With r2SCAN, we obtain for RbGeH₃ in #11 a Raman shift of the strongest line from 1500 to 3000 cm⁻¹ of 1791 cm^-1, a Raman scattering efficiency of the strongest peak in the 1500–3000 cm⁻¹ range of 984.8 10⁻⁹ per cm and steradian, a total Raman efficiency S_tot in the 1500–3000 cm⁻¹ window without LO lines of 1802.6 10⁻⁹ per cm and steradian and a fraction of the full spectrum's integrated Raman intensity due to the strongest line from 1500 to 3000 cm⁻¹ of 30 %.

Calculations on LiAlH₄ in #88 with r2SCAN yield a Raman shift of the strongest line from 1500 to 3000 cm⁻¹ of 1777 cm^-1, a Raman scattering efficiency of the strongest peak in the 1500–3000 cm⁻¹ range of 1540.7 10⁻⁹ per cm and steradian, a total Raman efficiency S_tot in the 1500–3000 cm⁻¹ window without LO lines of 1881.7 10⁻⁹ per cm and steradian and a fraction of the full spectrum's integrated Raman intensity due to the strongest line from 1500 to 3000 cm⁻¹ of 62 %.

Calculations on NaBH4 in P42/nmc with r2SCAN yield a Raman shift of the strongest line from 1500 to 3000 cm⁻¹ of 2394 cm^-1, a Raman scattering efficiency of the strongest peak in the 1500–3000 cm⁻¹ range of 328.3 10⁻⁹ per cm and steradian, a total Raman efficiency S_tot in the 1500–3000 cm⁻¹ window without LO lines of 517.1 10⁻⁹ per cm and steradian and a fraction of the full spectrum's integrated Raman intensity due to the strongest line from 1500 to 3000 cm⁻¹ of 58 %.

With r2SCAN, we obtain for CsRbAu₂H₄ in #166 a Raman shift of the strongest line from 1500 to 3000 cm⁻¹ of 2091 cm^-1, a Raman scattering efficiency of the strongest peak in the 1500–3000 cm⁻¹ range of 199.8 10⁻⁹ per cm and steradian, a total Raman efficiency S_tot in the 1500–3000 cm⁻¹ window without LO lines of 201.2 10⁻⁹ per cm and steradian and a fraction of the full spectrum's integrated Raman intensity due to the strongest line from 1500 to 3000 cm⁻¹ of 53 %.